Computed values

TS geometry for migration of atomic fluorine into the CoAl(110) surface terminated by both Al and Co, the most weakly bound atom of an adsorbed layer of 10.3 F atoms/nm² (7 per cell), with the others left on the surface, between its most stable site on the surface and that 2.15 to 4.3 Å deep; rev-vdW-DF2 (remark: the saddle leads to a state with another adatom moved); signed vertical distance of F above the clean slab's top atoms: -1.99 Å; nearest F–Al separation: 1.86 Å; nearest F–Co separation: 1.87 Å; distance d_F–F to the nearest neighbouring F of the overlayer: 3.83 Å; AIM atomic charge q_F: -0.96 e